Calculated properties

Calculations on Ta(CH3O)2(NH) adsorbed on the nitrogen-terminated (10-11) face of epsilon-phase TaN with rev-vdW-DF2 yield a Ta–N bond length in the adsorbate of 2.04 Å.